compound & space group & functional & orbital moment of the most magnetic element [μB] & shear modulus (Hill average) [GPa] & Young's modulus (Hill average) [GPa] & elastic constant C11 [GPa] & elastic constant C12 [GPa] & elastic constant C13 [GPa] \\
\hline
FePtCu2 & I-4m2 & PBEsol & 0.074 & 66.46 & 179.4 & 244.0 & 174.1 & 174.2 \\